DFT results

crystal, symmetry, case, functional, remark, result, observed
Mo2SSe3, P3m1, -, HSE, -, theoretical widest gap near the Fermi level 1.181 eV; theoretical gap between filled and empty levels 1.181 eV, -
hexagonal germanium monotelluride, P63/mmc, "(10-10) slab, 18.4 Å film", PW91, doubtful, density of states within about 0.2 eV of the Fermi level 0.175 states/eV per atom, -
monoclinic InGaAl4P4As2, C2, -, HSE06@PBE, -, theoretical widest gap near the Fermi level 2.120 eV; theoretical gap between filled and empty levels 2.120 eV, -
rhombohedral CsRb3Au7Sn2, R3m, -, GGA-PBEsol, -, density of states within about 0.4 eV of the Fermi level 0.260 states/eV per atom; energy of mixing from Cs4Au7Sn2 and Rb4Au7Sn2 in the R-3m structure 1.028 meV/atom, -
ScSbSe2Te, -, atomically thin sheet, GGA-PBEsol, doubtful, electron affinity 4.1 eV, -
orthorhombic GeScBiSe2Te2, Pmm2, -, revTPSS, doubtful: it includes the strain energy of another functional's geometry, energy of mixing from GeSc2Se2Te2 and GeBi2Se2Te2 in the Pmm2 structure 4.067 meV/atom, -
wurtzite aluminum nitride, P63mc, "(11-20) slab, 9.4 Å film", GGA-PBEsol, -, ionization energy 5.9 eV, "AlN (P63mc): ionisation energy = 9.5 eV (air-exposed epitaxial film, unchanged after sputter and anneal, synchrotron ARUPS)"
rhombohedral Al5PAs3Sb, R3m, -, LDA, -, formation energy -0.4 eV per atom, -
orthorhombic Ta5NbC2N4, Imm2, -, GGA-PBE, -, density 12.66 g/cm³; mean distance to the nearest neighbour 2.104 Å; lattice constant a 5.869 Å; lattice constant b 9.228 Å; lattice constant c 5.221 Å; mean distance from Ta to its 3 nearest neighbours 2.163 Å, -
Na6MnCl8, Fm-3m, -, RPBE, doubtful: it includes the strain energy of another functional's geometry, formation energy -1.7 eV per atom, -
orthorhombic iron orthoniobate, Cmmm, "(010) slab, 10.1 Å film", GGA-PBEsol, not the ground state, surface energy 0.4 J/m², -
β-MoSi2, P6222, "Nb substituting for Mo, 1 in 9", revTPSS, doubtful: it includes the strain energy of another functional's geometry, substitution energy -0.1 eV, -